Simulation summary

## Ag4 Sc1 (I4/m), structure optimized with r2SCAN
r2SCAN meta-GGA results
ρ₀λ product along a (constant mean free path approximation): 16.6 ×10⁻¹⁶ Ω m²
resistivity–mean free path product for transport along c, constant-λ approximation: 15.4 ×10⁻¹⁶ Ω m²
resistivity-mean free path product ρλ in the constant-λ approximation (from the orientationally averaged conductivity): 16.2 ×10⁻¹⁶ Ω m²

## Lu1 Pd2 Si1 (Pnma), r2SCAN-relaxed structure, c < b < a
HSE06 hybrid DFT results
ρ₀λ product along a (constant mean free path approximation): 40.8 ×10⁻¹⁶ Ω m²
resistivity–mean free path product for transport along b, constant-λ approximation: 19.2 ×10⁻¹⁶ Ω m²
resistivity–mean free path product for transport along c, constant-λ approximation: 46.7 ×10⁻¹⁶ Ω m²
resistivity-mean free path product ρλ in the constant-λ approximation (from the orientationally averaged conductivity): 30.6 ×10⁻¹⁶ Ω m²

## Cs5 Hg19 (I4/m), structure optimized with r2SCAN
HSE06 hybrid DFT results
ρ₀λ product along a (constant mean free path approximation): 38.9 ×10⁻¹⁶ Ω m²
resistivity–mean free path product for transport along c, constant-λ approximation: 77.7 ×10⁻¹⁶ Ω m²
resistivity-mean free path product ρλ in the constant-λ approximation (from the orientationally averaged conductivity): 46.7 ×10⁻¹⁶ Ω m²

## Ba1 Cd1 (Pm-3m), structure optimized with r2SCAN
HSE06 hybrid DFT results
ρ₀λ product (constant mean free path approximation): 16.3 ×10⁻¹⁶ Ω m²

## Na2AuSn3 (P63/mmc), r2SCAN structure
LAK results
ρ₀λ product along a (constant mean free path approximation): 77.5 ×10⁻¹⁶ Ω m²
resistivity–mean free path product for transport along c, constant-λ approximation: 89.8 ×10⁻¹⁶ Ω m²
resistivity-mean free path product ρλ in the constant-λ approximation (from the orientationally averaged conductivity): 81.2 ×10⁻¹⁶ Ω m²

## delta-Pd2Al3 (P-3m1), r2SCAN structure
HSE06 hybrid DFT results
ρ₀λ product along a (constant mean free path approximation): 12.8 ×10⁻¹⁶ Ω m²
resistivity–mean free path product for transport along c, constant-λ approximation: 19.2 ×10⁻¹⁶ Ω m²
resistivity-mean free path product ρλ in the constant-λ approximation (from the orientationally averaged conductivity): 14.4 ×10⁻¹⁶ Ω m²

## L12 TiPd$_3$, structure optimized with r2SCAN
LAK results
ρ₀λ product (constant mean free path approximation): 29.7 ×10⁻¹⁶ Ω m²

## Ge3 Pd1 Sr1 (I4mm), structure optimized with r2SCAN
GGA-PBEsol results
ρ₀λ product along a (constant mean free path approximation): 13.6 ×10⁻¹⁶ Ω m²
resistivity–mean free path product for transport along c, constant-λ approximation: 20.5 ×10⁻¹⁶ Ω m²
resistivity-mean free path product ρλ in the constant-λ approximation (from the orientationally averaged conductivity): 15.3 ×10⁻¹⁶ Ω m²

## Al3 Ge4 La2 (Cmce), structure optimized with r2SCAN, axes chosen so that b > c > a
HSE06 hybrid DFT results
ρ₀λ product along a (constant mean free path approximation): 18.1 ×10⁻¹⁶ Ω m²
resistivity–mean free path product for transport along b, constant-λ approximation: 53.4 ×10⁻¹⁶ Ω m²
resistivity–mean free path product for transport along c, constant-λ approximation: 32.7 ×10⁻¹⁶ Ω m²
resistivity-mean free path product ρλ in the constant-λ approximation (from the orientationally averaged conductivity): 28.7 ×10⁻¹⁶ Ω m²

## Au1 Cd1 La1 (P-62m), structure optimized with r2SCAN
r2SCAN meta-GGA results
ρ₀λ product along a (constant mean free path approximation): 18.7 ×10⁻¹⁶ Ω m²
resistivity–mean free path product for transport along c, constant-λ approximation: 11.6 ×10⁻¹⁶ Ω m²
resistivity-mean free path product ρλ in the constant-λ approximation (from the orientationally averaged conductivity): 15.5 ×10⁻¹⁶ Ω m²

## Ge1 Sb3 Zr5 (P6$_3$/mcm), structure optimized with r2SCAN
GGA-PBEsol results
ρ₀λ product along a (constant mean free path approximation): 32.6 ×10⁻¹⁶ Ω m²
resistivity–mean free path product for transport along c, constant-λ approximation: 19.2 ×10⁻¹⁶ Ω m²
resistivity-mean free path product ρλ in the constant-λ approximation (from the orientationally averaged conductivity): 26.4 ×10⁻¹⁶ Ω m²

## lanthanum tritelluride (Cmcm), structure optimized with r2SCAN, axes chosen so that b > c > a
GGA-PBEsol results
remark: without dispersion, so weakly bound layers or chains may lie too far apart
ρ₀λ product along a (constant mean free path approximation): 14.6 ×10⁻¹⁶ Ω m²
resistivity–mean free path product for transport along b, constant-λ approximation: 3280 ×10⁻¹⁶ Ω m²
resistivity–mean free path product for transport along c, constant-λ approximation: 14.6 ×10⁻¹⁶ Ω m²
resistivity-mean free path product ρλ in the constant-λ approximation (from the orientationally averaged conductivity): 21.9 ×10⁻¹⁶ Ω m²

## CoIn3 (P42/mnm), r2SCAN structure
GGA-PBEsol results
ρ₀λ product along a (constant mean free path approximation): 45.2 ×10⁻¹⁶ Ω m²
resistivity–mean free path product for transport along c, constant-λ approximation: 35.0 ×10⁻¹⁶ Ω m²
resistivity-mean free path product ρλ in the constant-λ approximation (from the orientationally averaged conductivity): 41.2 ×10⁻¹⁶ Ω m²

## La1 Mg1 Si2 (I4$_1$/amd), structure optimized with r2SCAN
LAK results
ρ₀λ product along a (constant mean free path approximation): 27.2 ×10⁻¹⁶ Ω m²
resistivity–mean free path product for transport along c, constant-λ approximation: 58.1 ×10⁻¹⁶ Ω m²
resistivity-mean free path product ρλ in the constant-λ approximation (from the orientationally averaged conductivity): 33.0 ×10⁻¹⁶ Ω m²

## S2 Sn1 Ta1 (P6$_3$/mmc), structure optimized with r2SCAN
LAK results
ρ₀λ product along a (constant mean free path approximation): 17.5 ×10⁻¹⁶ Ω m²
resistivity–mean free path product for transport along c, constant-λ approximation: 63.6 ×10⁻¹⁶ Ω m²
resistivity-mean free path product ρλ in the constant-λ approximation (from the orientationally averaged conductivity): 23.0 ×10⁻¹⁶ Ω m²

## ordered Mg$_{0.75}$Hg$_{0.25}$ (P6$_3$/mmc), structure optimized with r2SCAN
GGA-PBEsol results
ρ₀λ product along a (constant mean free path approximation): 15.3 ×10⁻¹⁶ Ω m²
resistivity–mean free path product for transport along c, constant-λ approximation: 23.1 ×10⁻¹⁶ Ω m²
resistivity-mean free path product ρλ in the constant-λ approximation (from the orientationally averaged conductivity): 17.2 ×10⁻¹⁶ Ω m²

## hexagonal barium titanium selenide, structure optimized with r2SCAN
LAK results
remark: without dispersion, so weakly bound layers or chains may lie too far apart; its Fermi surface is small, so slight doping could change this greatly
ρ₀λ product along a (constant mean free path approximation): 229 ×10⁻¹⁶ Ω m²
resistivity–mean free path product for transport along c, constant-λ approximation: 115 ×10⁻¹⁶ Ω m²
resistivity-mean free path product ρλ in the constant-λ approximation (from the orientationally averaged conductivity): 172 ×10⁻¹⁶ Ω m²

## Al1 Ni1 Y1 (P-62m), structure optimized with r2SCAN
HSE06 hybrid DFT results
ρ₀λ product along a (constant mean free path approximation): 16.9 ×10⁻¹⁶ Ω m²
resistivity–mean free path product for transport along c, constant-λ approximation: 7.89 ×10⁻¹⁶ Ω m²
resistivity-mean free path product ρλ in the constant-λ approximation (from the orientationally averaged conductivity): 12.2 ×10⁻¹⁶ Ω m²

## B2 Os1 Sc1 (Pnma), r2SCAN-optimized geometry with lattice parameters b < a < c
HSE06 hybrid DFT results
ρ₀λ product along a (constant mean free path approximation): 35.2 ×10⁻¹⁶ Ω m²
resistivity–mean free path product for transport along b, constant-λ approximation: 38.2 ×10⁻¹⁶ Ω m²
resistivity–mean free path product for transport along c, constant-λ approximation: 39.8 ×10⁻¹⁶ Ω m²
resistivity-mean free path product ρλ in the constant-λ approximation (from the orientationally averaged conductivity): 37.6 ×10⁻¹⁶ Ω m²

## ε-Au$_3$In, in the setting with a < b
GGA-PBEsol results
remark: not checked against measurements
ρ₀λ product along a (constant mean free path approximation): 8.25 ×10⁻¹⁶ Ω m²
resistivity–mean free path product for transport along b, constant-λ approximation: 9.31 ×10⁻¹⁶ Ω m²
resistivity–mean free path product for transport along c, constant-λ approximation: 10.9 ×10⁻¹⁶ Ω m²
(ρ₀λ)_avg, average over transport directions, constant mean free path: 9.36 ×10⁻¹⁶ Ω m²

## Al8 Cu4 Lu1 (I4/mmm), structure optimized with r2SCAN
r2SCAN meta-GGA results
ρ₀λ product along a (constant mean free path approximation): 17.8 ×10⁻¹⁶ Ω m²
resistivity–mean free path product for transport along c, constant-λ approximation: 15.6 ×10⁻¹⁶ Ω m²
resistivity-mean free path product ρλ in the constant-λ approximation (from the orientationally averaged conductivity): 17.0 ×10⁻¹⁶ Ω m²

## La3 Pd4 Zn4 (Immm), r2SCAN-relaxed structure, a < b < c
HSE06 hybrid DFT results
ρ₀λ product along a (constant mean free path approximation): 13.3 ×10⁻¹⁶ Ω m²
resistivity–mean free path product for transport along b, constant-λ approximation: 19.6 ×10⁻¹⁶ Ω m²
resistivity–mean free path product for transport along c, constant-λ approximation: 24.7 ×10⁻¹⁶ Ω m²
resistivity-mean free path product ρλ in the constant-λ approximation (from the orientationally averaged conductivity): 18.0 ×10⁻¹⁶ Ω m²

## La5Cu4P4O4Cl2 (I4/mmm), r2SCAN structure
GGA-PBEsol results
ρ₀λ product along a (constant mean free path approximation): 33.6 ×10⁻¹⁶ Ω m²
resistivity–mean free path product for transport along c, constant-λ approximation: 24800 ×10⁻¹⁶ Ω m²
resistivity-mean free path product ρλ in the constant-λ approximation (from the orientationally averaged conductivity): 50.4 ×10⁻¹⁶ Ω m²

## Ge3 Li1 Sr2 (Fddd), r2SCAN-relaxed structure, a < b < c
GGA-PBEsol results
ρ₀λ product along a (constant mean free path approximation): 123 ×10⁻¹⁶ Ω m²
resistivity–mean free path product for transport along b, constant-λ approximation: 83.1 ×10⁻¹⁶ Ω m²
resistivity–mean free path product for transport along c, constant-λ approximation: 149 ×10⁻¹⁶ Ω m²
resistivity-mean free path product ρλ in the constant-λ approximation (from the orientationally averaged conductivity): 112 ×10⁻¹⁶ Ω m²